DFT results

wurtzite AlN, (Mg_{Al}–S_{N}) defect complex, charge +1, spin 1/2, about Cs symmetry, nucleus: N with 4 Al at 1.87 to 1.90 Å, 2.92 Å from the atom with the most spin, mean of 2 alike; HSE06; isotropic hyperfine parameter A_iso of ¹⁴N: 1.79 MHz; axial part b of the ¹⁴N hyperfine interaction (A∥ = a_iso + 2b): 2.50 MHz; ¹⁴N NQCC: 0.14 MHz; asymmetry parameter η: 0.20; net spin within the atom's Voronoi cell: 0.043 electrons; PAW-sphere s spin population of the atom: 0.002 electrons
h-BN, (C_{B}–C_{N}) defect complex, at the measured lattice, charge +1, spin 1/2, about C2v symmetry, nucleus: N with 3 B at 1.43 to 1.46 Å, 4.28 Å from the atom with the most spin; DD-PBE0 on HSE06 geometries; isotropic hyperfine parameter A_iso of ¹⁴N: 1.17 MHz; axial part b of the ¹⁴N hyperfine interaction (A∥ = a_iso + 2b): 1.35 MHz; ¹⁴N NQCC: 0.19 MHz; net spin within the atom's Voronoi cell: 0.025 electrons